DFT results

With r2SCAN, we obtain for LiLa2O3 (Immm) a mass density of 6.40 g/cm³, an energy above the lowest-energy combination of other phases of 20 meV atom⁻¹, a cohesion energy of 6.04 eV atom⁻¹ and a total density of states (TDOS) at E$_F$ of 0.21 per eV per atom. Calculations on rutile hafnium oxide with r²SCANh yield a calculated band gap of 5.45 eV. As measured, HfO2 (phase not stated) has a band gap of 6.0 eV. Calculations on hexagonal V$_2$NS (P6$_3$/mmc, #194) with r2SCAN yield a mean atomic volume of 11.7 Å^3/atom. With PBEsol, we obtain for tetragonal Ta$_4$LiC$_4$ (I4/m, #87) a ΔH$_f$ of -0.54 eV atom⁻¹.